Simulation summary

compound & symmetry & method & result \\
\hline
Ca3Nb4O12F2 & R-3m & r²SCAN & elastic stiffness C11 267 GPa; elastic stiffness C12 70.1 GPa; elastic stiffness C13 73.2 GPa; elastic stiffness C33 252 GPa; elastic stiffness C44 82.7 GPa; elastic stiffness C14 9.1 GPa \\
C6H18Cl4P2Si & P2_1/c, #14 & r²SCAN+rVV10 & elastic stiffness C46 -0.1 GPa \\